interstitial O near the interface of amorphous Al2O3 on amorphous InGaZn4O7, 4.4 Å into the amorphous Al2O3 from interface 1, bonded to 3 Al at charge +2, bonded to 4 Al at charge -2
functional: TASK
remark: one site in one model; the glass itself may hold the carrier; the defect moves or rebonds away from this site; the same calculation in HSE06 missed its lab check
0/-2 trap level above the valence band edge of amorphous InGaZn4O7: 0.45 eV

amorphous InGaZnO4 with 6.9 OH per nm², band of the bend of OH bonded to Ga and In (the lower in wavenumber of 2 such; one mode per cell) at the reacting site after the step O-GaMe2* + H2O → O-GaMe(OH)* + CH4 (earlier: GaMe3 binds at O-H and loses Me as CH4), 1.2 nm² cell
functional: rev-vdW-DF2
remark: not checked against measurements; one small patch, and a learned potential made the glass; the product may have lower forms
infrared intensity per cell for polarization perpendicular to the surface: 2.2 km/mol

Pca2₁ Hf0.75Zr0.25O2 with 6.25% Sc on cation sites, compensated by vacancies on 1.56% of O sites, stress-free, one quasi-random Hf23Zr7Sc2O63 cell, uniform polarization reversal with the polar and spacer layers swapping roles
functional: GGA-PBEsol
remark: not checked against measurements; another path to the same state is lower
barrier height for polarization switching: 100.3 meV per formula unit

ordered In0.125Al0.875N (Cm), interstitial Au atom (Au_{i}), an ordered alloy, with the pure elements as reservoirs
functional: HSE06 hybrid DFT
remark: a lower state may be missing; not checked against measurements
formation energy with the Fermi level at midgap: 6.21 eV
preferred defect charge q with the electron chemical potential at mid-gap: 1 e
defect formation energy at the valence band maximum (q = +1): 3.94 eV
defect formation energy at the valence band maximum (q = -1): 12.13 eV

solid C9H27Ge3P (SMILES [CH3][Ge]([CH3])([CH3])[P]([Ge]([CH3])([CH3])[CH3])[Ge]([CH3])([CH3])[CH3]), molecular crystal, space group P21/c, 4 formula units per primitive cell, hypothetical packing copied from the Si analogue
functional: r2SCAN+rVV10//rev-vdW-DF2
remark: the same calculation in rev-vdW-DF2 missed its lab check on differences between like compounds; melting and decomposition are ignored
log10 of the 0 °C saturation vapor pressure in Pa: -0.7
log10 of the 25 °C saturation vapor pressure in Pa: 0.7
log10 of the 50 °C saturation vapor pressure in Pa: 1.9
log10 of the 100 °C saturation vapor pressure in Pa: 3.7
equilibrium sublimation temperature at p = 1 Torr: 330 K

AlSb (F-43m), Sb knock-on, bonded to 4 Al, 144-atom cell at 0 K, kicked about 3° off [111], 68° from pointing at a bonded neighbour, on a line that passes 2.3 Å from the Al atom 4.6 Å ahead, one trajectory after a recoil of 13.1 eV
functional: r2SCAN molecular dynamics
ΔE_pot at 7.68 fs (relative to the pristine crystal): 0.41 eV
ΔE_pot at 10.18 fs (relative to the pristine crystal): 0.64 eV
ΔE_pot at 15.28 fs (relative to the pristine crystal): 1.15 eV
ΔE_pot at 23.14 fs (relative to the pristine crystal): 1.89 eV
ΔE_pot at 34.1 fs (relative to the pristine crystal): 2.99 eV
ΔE_pot at 52.11 fs (relative to the pristine crystal): 5.66 eV

Ta (Im-3m), K on Ta's site
functional: r2SCAN meta-GGA
remark: not checked against measurements; may not be converged with the cell's size
E_sol(K) vs. bulk K: 6.32 eV

clean GaAs(110), reaction Zn(CH3)2(g) → ZnCH3* + CH3* (dissociative adsorption; ZnCH3 goes to the As atom and CH3 to the Ga atom) at two top atoms that face each other across a trough (bare Ga and bare As), 1.35 nm² cell
functional: ωB97M-V//r2SCAN+rVV10
remark: r2SCAN+rVV10 missed its lab check on barriers
activation energy with respect to the adsorbed reactant: 0.10 eV
apparent barrier referenced to separated reactants: -0.58 eV
reverse activation energy: 0.30 eV
overall energy barrier (largest rise from any state to a later one): 0.10 eV

diffusion of carbon along the Σ3 (111)[1-10] symmetrical tilt grain boundary in face-centered cubic iridium
functional: RPBE
remark: the same calculation in r2SCAN missed its lab check
Q along [1-10] (formation + migration): 1.19 eV
Q along [11-2] (formation + migration): 1.19 eV
activation energy in the easiest direction minus the bulk value: -0.30 eV
segregation-corrected activation energy difference, Qgb + E_seg − Q_bulk (easiest direction): -0.29 eV

fluorine interstitial defect in amorphous In-Ga-Zn oxide of metal composition In:Ga:Zn = 3:2:1, charge -1, as a fluoride ion, with F bonded to In at 2.16 Å, In at 2.26 Å
functional: r2SCAN meta-GGA
remark: a learned potential made the glass
highest local vibrational mode frequency of the defect (harmonic, frozen host): 373 cm-1
Bader effective charge of that F: -0.80 e

O vacancy near the interface of Hf0.5Zr0.5O2/SiO2 on the (001) surface of Si, 0.2 Å into the Si from interface 4, the lower (001) face of Si against SiO2, at a site bonded to 2 Si
functional: HISS
remark: one site in one model; shallow levels aren't counted
charge state stable for all Fermi levels in the Si band gap: 0.00 e

β-ZrF4(100), ligand transfer F* + Al(C2H5)3 → C2H5* + AlF(C2H5)2, which hands C2H5 to a top Zr atom (originally bonded to 6 F), 1.54 nm² cell
functional: rev-vdW-DF2//r2SCAN+rVV10
remark: r2SCAN+rVV10 missed its lab check on barriers; a higher saddle may lie on the way; a lower path may exist; the product has a lower form
max_(i<j) (Ej − Ei) along the reaction path, including desorption: 2.05 eV

clean C(001)-2×1 (diamond), neutral Al atom on C's site, 1.01 nm² cell
functional: RPBE//r2SCAN+rVV10
remark: r2SCAN+rVV10 missed its lab check; a structure isn't fully relaxed; includes a rearrangement of the surface; its electronic state is in doubt; the dopant has lost some of that site's bonds
segregation energy from the ninth to the second atomic layer, negative if favourable: -4.61 eV

CdTe, interstitial Al atom (Al_{i}), with the pure elements as reservoirs
functional: rev-vdW-DF2 with HSE06 band edges
remark: a lower state may be missing; the guest may have taken a host atom's site; not checked against measurements
formation energy with the Fermi level at midgap: 1.43 eV
preferred defect charge q with the electron chemical potential at mid-gap: 1 e

α-quartz SiO2(10-10) at a vicinal silanol density of 7.6 nm⁻², reaction O-H* + SiH3(NiPr2) → O-SiH3* + HNiPr2 (first ligand exchange), 1.31 nm² cell
functional: transition-state theory on ωB97M-V//r2SCAN+rVV10 with a CCSD(T) cluster correction
remark: r2SCAN+rVV10 missed its lab check on barriers; this method's largest rise lies between other states
log k (base 10, s⁻¹) relative to an intermediate as the starting state, T = 100 °C: 11.5
log k (base 10, s⁻¹) relative to an intermediate as the starting state, T = 200 °C: 11.8
log k (base 10, s⁻¹) relative to an intermediate as the starting state, T = 300 °C: 12.0
log k (base 10, s⁻¹) relative to an intermediate as the starting state, T = 400 °C: 12.1

Si2H6* dissociation into SiH3SiH2* and H* on Si-terminated NiSi2(111) with 15.6 preadsorbed Ni atoms per nm², 1.15 nm² cell
functional: harmonic transition-state theory on rev-vdW-DF2
remark: this method missed its lab check on clean surfaces' barriers; the surface itself rearranges
log10 of the reverse rate coefficient in s⁻¹ per surface site at 300 °C, for unit coverages of the reacting species: 10.6
log₁₀ of the surface reaction probability per collision from the gas phase at 300 °C: 0.0

reaction MoO2Cl2(g) + 5/3 BH3(g) → Mo(s) + 2/3 BCl3(g) + BH2OH(g) + H2O(g)
functional: ωB97M(2) with measured sublimation enthalpies
remark: the same calculation in ωB97M-V missed its lab check
ΔH(298 K) of reaction: -3.11 eV

O diffusion into the stepped Ru(10-15) surface, the most weakly bound atom of an adsorbed layer of 14.8 O atoms/nm² (15 per cell), with the others left on the surface, from its most stable site up to 2.15 Å deep to that 2.15 to 4.3 Å deep
functional: rev-vdW-DF2 + harmonic transition-state theory
remark: not checked against measurements
log₁₀ rate constant (s⁻¹) at 200 °C: -13.4
log₁₀ rate constant (s⁻¹) at 300 °C: -8.8
log₁₀ rate constant (s⁻¹) at 400 °C: -5.5

reaction [Zn(H2O)6]²⁺ + C4H13N3 ⇌ [Zn(C4H13N3)(H2O)3]²⁺ + 3 H2O in aqueous solution, ligand, in any protonation state: diethylenetriamine
functional: PBE0-D3(BJ)/SMD//B3LYP-D4 with 12 explicit outer waters
remark: the same calculation in ωB97M-V/SMD missed its lab check; the method's mean absolute error on like measurements is 3.3 log units
lg K for complex formation at 25 °C: 14.2

MFM capacitor at V = 0 (film: Pca21 Hf0.5Zr0.5O2 (001), both electrodes: TaN (111) with Ta termination), 8 cation planes thick, ordered alloy, rock-salt TaN strained to fit the film, abrupt single-domain model, polarization counted from cubic fluorite, with 1/2 H added for each outermost cation at its top interface, polarized toward the top interface
functional: r2SCAN+rVV10
remark: not checked against measurements; an electrode reconstructed; an electrode reconstructed in the reference capacitor; includes any change in the interface's reconstruction
interface hydrogenation energy with respect to the stoichiometric interface and H2 at 0 K, with no corrections applied: -1.10 eV per H added

fluorinated monoclinic HfO2(-111), with 18.3 F per nm², reaction Hf(TMEDA)* + 4 F* → Hf vacancy + HfF4(TMEDA)(g) (TMEDA = tetramethylethylenediamine) at a top Hf atom (originally bonded to 6 F; already out on the surface, 6.3 Å from its lattice site), in a rebuilt form of the surface, 1.31 nm² cell
functional: r2SCAN+rVV10
remark: not checked against measurements; the surface has many rebuilt forms, and lower ones may exist; the surface is metastable, as it has a lower form
desorption energy (E_des) of the etch product: 3.36 eV

Hf-substituted perovskite SrZrO3 (6 Hf on Zr sites per 8 formula units), one quasi-random cell, stress-free
functional: HSE06 on r2SCAN+rVV10 geometries
remark: not checked against measurements
ΔEf w.r.t. 0.25 SrZrO3 + 0.75 SrHfO3 (both perovskite): -0.4 meV per formula unit

bare (111)-oriented palladium surface, C atom (in C5H5Mg; bonded to H, 2 C and Mg; one of 5 alike) of reacted MgCp2 (split into C5H5Mg (on Pd) and C5H5 (on Pd)), coverage 0.95 per nm²
functional: r2SCAN+rVV10
remark: other products may be lower
bonded C–H distance: 1.08 Å
interatomic distance between bonded C atoms: 1.42 Å
bonded C–Mg distance: 2.34 Å
vertical position with respect to the top non-H surface atom prior to adsorption: 4.1 Å

m-HfO2, Ti–Si complex (Ti_{Hf}–Si_{Hf}), charge -1, spin 1/2, about C1 symmetry, nucleus: Hf with 7 O at 2.05 to 2.25 Å, 3.33 Å from the atom with the most spin
functional: PBEsol on HSE06 geometries
remark: hardly checked against measurements for such a metal; the isotropic part lacks core polarization
Hf-177 isotropic HFCC: 12.1 MHz
axial part (A∥ − A_iso)/2 of the ¹⁷⁷Hf hyperfine tensor: -0.39 MHz